Simulation summary

We ran DFT-r2SCAN on the neutral H interstitial (H_i) in ordered In0.375Ga0.5Al0.125As (Amm2) (32 atoms/cell) and found that its maximum atomic displacement in the host lattice is 0.463 Å.
We ran DFT-HSE06 on MgRuO4 (I41/a) and found that its maximum atom-resolved spin moment is 1.180 μ_B.
When O-site S (S_O) (site 1 of 8) in ordered Hf0.5Ti0.5GeO4 (Pm) (12.5% S-doped) is calculated with DFT-r2SCAN, the computed largest Eg near the Fermi energy is 1.101 eV and the computed ε(lowest unoccupied) − ε(highest occupied) is 1.101 eV.
We ran DFT-PBEsol on Mg4NbSbAs6 (Cm) and found that its computed bandgap is 0.00 eV.
We ran SevenNet-l3i5 (machine-learned potential) on P-site Si (Si_P) in AgZnPS4 (I-4) (1 out of 5) and found that its substitutional energy is -0.93 eV.
We ran DFT-r2SCAN on YScSe2 (P-3m1) and found that its electronic density of states near the Fermi level (within about 0.4 eV) is 0.599 states/eV per atom.
When Cu5In(100) surface (Cmmm) (t_film = 3.8 Å) is calculated with vdW-DF-C09, the electron work function is 4.44 eV.
When ordered Cs1.5K1.5As (R-3m) is calculated with SCAN (remark: doubtful: it includes the strain energy of another functional's geometry), the E_f is -0.24 eV atom⁻¹.
When a (110) surface slab of Ni2CuSb (ca. 10 Å thick, outermost copper exchanged for zinc) is calculated with DFT-PBEsol, the electron work function is 4.60 eV.
When Pd4Au (Immm) is calculated with DFT-r2SCAN, the electronic density of states near the Fermi level (within about 0.2 eV) is 1.721 states/eV per atom.
When SrIr2In2(100) surface (I4/mmm) (t_film = 9.0 Å) is calculated with DFT-r2SCAN, the electron work function is 3.97 eV.
We ran r²SCAN+D3(BJ) on a neutral Rb vacancy in Rb2TeO4 (I4/mmm) (35-atom cell, from the pure elements) and found that its ΔEf is 4.87 eV.